Simulation summary

Ba3FeNb2O9 in P-3m1, trigonal by PBEsol+DMFT -> calculated energy band gap 1.17 eV
SrGaSiH in P3m1, trigonal, (10-10) biaxial strain, ε = +1.2% by r²SCAN -> lowest zone-center optical phonon frequency (negative if imaginary) 122.3 cm-1